* freestanding (1̄11)-oriented monoclinic ZrO₂ (P21/c) thin film with a thickness of 6 cation layers, with 2 H2O taken up on each face, doped with 1 Al for Zr and 1 interstitial H per 44 Å² cell, dopants in the second cation layer: r2SCAN+rVV10 (remark: this method missed its lab check) segregation energy E_seg relative to the slab centre (negative = favourable) -0.093 eV per Al